AlN, manganese-for-aluminum substitution, charge +1, spin 3/2, about Cs symmetry, nucleus: Al with 4 N at 1.87 to 1.93 Å, 3.15 Å from the atom with the most spin, mean of 2 alike by PBEsol on HSE06 geometries (remark: the isotropic part lacks core polarization) → isotropic ²⁷Al hyperfine coupling a 10.3 MHz, axial ²⁷Al hyperfine coupling b (A∥ = a + 2b) 1.00 MHz